Calculated properties

gaseous nHexNH2, name: hexylamine by binary-encounter-Bethe (BEB) theory on Hartree-Fock orbitals with an ωB97M-V threshold (remark: not checked against measurements) => electron-impact total ionization cross section (TICS) at 10 eV 0.0811 Å², electron-impact total ionization cross section (TICS) at 12 eV 0.348 Å², electron-impact total ionization cross section (TICS) at 15 eV 1.80 Å², electron-impact total ionization cross section (TICS) at 20 eV 5.69 Å², electron-impact total ionization cross section (TICS) at 30 eV 11.8 Å², electron-impact total ionization cross section (TICS) at 50 eV 17.1 Å²
gaseous ZnEt(iBu), name: ethyl(isobutyl)zinc by binary-encounter-Bethe (BEB) theory on Hartree-Fock orbitals with an ωB97M-V threshold (remark: not checked against measurements) => electron-impact total ionization cross section (TICS) at 10 eV 0.267 Å², electron-impact total ionization cross section (TICS) at 12 eV 0.754 Å², electron-impact total ionization cross section (TICS) at 15 eV 2.48 Å², electron-impact total ionization cross section (TICS) at 20 eV 6.68 Å², electron-impact total ionization cross section (TICS) at 30 eV 12.8 Å², electron-impact total ionization cross section (TICS) at 50 eV 18.0 Å²
gaseous SiEt4, name: tetraethylsilane by binary-encounter-Bethe (BEB) theory on Hartree-Fock orbitals with an ωB97M-V threshold (remark: not checked against measurements) => electron-impact total ionization cross section (TICS) at 10 eV 0.164 Å², electron-impact total ionization cross section (TICS) at 12 eV 1.08 Å², electron-impact total ionization cross section (TICS) at 15 eV 3.23 Å², electron-impact total ionization cross section (TICS) at 20 eV 9.09 Å², electron-impact total ionization cross section (TICS) at 30 eV 17.6 Å², electron-impact total ionization cross section (TICS) at 50 eV 24.6 Å²
gaseous MnH(CO)5, name: pentacarbonylhydridomanganese by binary-encounter-Bethe (BEB) theory on Hartree-Fock orbitals with an ωB97M-V threshold (remark: not checked against measurements; its ionization threshold is unsure; Hartree-Fock's electronic state may differ from DFT's) => electron-impact total ionization cross section (TICS) at 10 eV 0.242 Å², electron-impact total ionization cross section (TICS) at 12 eV 0.685 Å², electron-impact total ionization cross section (TICS) at 15 eV 1.49 Å², electron-impact total ionization cross section (TICS) at 20 eV 3.37 Å², electron-impact total ionization cross section (TICS) at 30 eV 8.34 Å², electron-impact total ionization cross section (TICS) at 50 eV 13.5 Å²